Crystal; Space group; System; Method; Remark; Q at fixed vacancy concentration [eV]
NbN; P-6m2; vacancy-mediated Cu diffusion, substituting for N, as a complex with a vacant N site; PBEsol on r²SCAN geometries; the same calculation in r2SCAN missed its lab check; 1.90
Al3Sc; Pm-3m; Li migration by the vacancy mechanism, on Al's site, paired with a vacancy of Al; RPBE on r²SCAN geometries; the same calculation in r2SCAN missed its lab check; 1.05
ZrN; Fm-3m; vacancy-mediated Ni diffusion, substituting for Zr, as a complex with a vacant Zr site; r2SCAN meta-GGA; this method missed its lab check; 2.62
CuAl2; I4/mcm; vacancy-mediated Ga diffusion, substituting for Al, as a complex with a vacant Al site; PBEsol on r²SCAN geometries; "the same calculation in r2SCAN missed its lab check; an upper bound"; 0.56
NiAl; Pm-3m; vacancy-mediated Mn diffusion, substituting for Al, as a complex with a vacant Al site; PBEsol on r²SCAN geometries; the same calculation in r2SCAN missed its lab check; 2.30
Ti2N; P42/mnm; vacancy-mediated Ag diffusion, substituting for Ti, as a complex with a vacant Ti site; PBEsol on r²SCAN geometries; the same calculation in r2SCAN missed its lab check; 1.73
NiSi; Pnma; vacancy-mediated Pd diffusion, Si-substitutional, in a pair with V_Si, axes chosen so that c > a > b; PBEsol on r²SCAN geometries; "the same calculation in r2SCAN missed its lab check; may not be converged with the cell's size; an upper bound"; 1.27
CoSi2; Fm-3m; Al migration by the vacancy mechanism, on Si's site, paired with a vacancy of Si; r2SCAN meta-GGA; "this method missed its lab check; a structure wasn't relaxed in its final electronic state; a saddle isn't fully relaxed; an upper bound"; 1.67
VN; P-6m2; Co migration by the vacancy mechanism, on N's site, paired with a vacancy of N; r2SCAN meta-GGA; "this method missed its lab check; an upper bound; a lower path may be missing"; 2.41
TiN; Fm-3m; Na migration by the vacancy mechanism, on Ti's site, paired with a vacancy of Ti; optB86b-vdW on r²SCAN geometries; the same calculation in r2SCAN missed its lab check; 3.83
WC; P-6m2; vacancy-mediated Co diffusion, substituting for C, as a complex with a vacant C site; RPBE on r²SCAN geometries; the same calculation in r2SCAN missed its lab check; 2.20
TiAlN2; I41/amd; vacancy-mediated Si diffusion, atomically ordered alloy, impurity substituting for nitrogen and paired with a vacant nitrogen site; RPBE on r²SCAN geometries; the same calculation in r2SCAN missed its lab check; 2.36
HfN; Fm-3m; vacancy-mediated Ni diffusion, substituting for N, as a complex with a vacant N site; RPBE on r²SCAN geometries; the same calculation in r2SCAN missed its lab check; 2.96
RuAl; Pm-3m; vacancy-mediated Mo diffusion, substituting for Al, as a complex with a vacant Al site; r2SCAN meta-GGA; "this method missed its lab check; the vacancy wasn't relaxed in its final electronic state"; 4.22
RuTi; Pm-3m; vacancy-mediated Cu diffusion, substituting for Ru, as a complex with a vacant Ru site; optB86b-vdW on r²SCAN geometries; "the same calculation in r2SCAN missed its lab check; an upper bound"; 3.83
MoN; Pnma; vacancy-mediated Ni diffusion, on the Mo site, paired with a V_Mo, axes b < c < a; optB86b-vdW on r²SCAN geometries; "the same calculation in r2SCAN missed its lab check; the perfect host can distort, which makes this less sure"; 2.08